First-principles data

Fm-3m PbSe(100) on Fm-3m LiF(100) by r2SCAN+rVV10 → ideal work of separation (W_sep) 0.293 J/m2, minimum distance across the interface d_min 3.09 Å, dipole potential step across the interface 0.395 eV
MgF2(110) grown on 4H SiC(10-10) by r2SCAN+rVV10 → ideal work of separation (W_sep) 0.712 J/m2, minimum distance across the interface d_min 1.72 Å, dipole potential step across the interface -0.757 eV
TeO3(0001) grown on GaS(0001) by r2SCAN+rVV10 → ideal work of separation (W_sep) 0.944 J/m2, minimum distance across the interface d_min 1.53 Å, dipole potential step across the interface 2.40 eV
Sb(0001) grown on Ta(110) by r2SCAN+rVV10 → ideal work of separation (W_sep) 1.86 J/m2, minimum distance across the interface d_min 2.72 Å, contact potential difference Φ(Sb) − Φ(Ta) -0.861 eV
BeS(110) grown on Ba2OTe(001) by r2SCAN+rVV10 → ideal work of separation (W_sep) 0.444 J/m2, minimum distance across the interface d_min 2.64 Å, dipole potential step across the interface 1.44 eV
RbNdSe2(0001) grown on AlP(111)A, lattice match 2 by r2SCAN+rVV10 → ideal work of separation (W_sep) 0.196 J/m2, minimum distance across the interface d_min 3.35 Å, dipole potential step across the interface -0.969 eV
I41/amd YSi2(001) on I41/a BaAu2O4(110) by r2SCAN+rVV10 (remark: this method failed a lab check: work of separation) → ideal work of separation (W_sep) 4.53 J/m2
WC(10-10) grown on PrHg(100) by r2SCAN+rVV10 → ideal work of separation (W_sep) 3.59 J/m2, minimum distance across the interface d_min 2.36 Å, contact potential difference Φ(WC) − Φ(PrHg) 2.38 eV
K2SO4(001) grown on SnO2(101), lattice match 2 by r2SCAN+rVV10 → ideal work of separation (W_sep) 0.580 J/m2, minimum distance across the interface d_min 2.19 Å, dipole potential step across the interface -2.57 eV
MoC(10-11) grown on Li3N(10-10), lattice match 2 by r2SCAN+rVV10 (remark: this method failed a lab check: work of separation) → ideal work of separation (W_sep) 1.63 J/m2
FeB(001) grown on Cu(100) by r2SCAN+rVV10 → ideal work of separation (W_sep) 3.43 J/m2, minimum distance across the interface d_min 2.03 Å, contact potential difference Φ(FeB) − Φ(Cu) 0.169 eV
R-3c AlF3(01-12) on P41212 TeO2(100) by r2SCAN+rVV10 → ideal work of separation (W_sep) 0.396 J/m2, minimum distance across the interface d_min 1.86 Å, dipole potential step across the interface 1.67 eV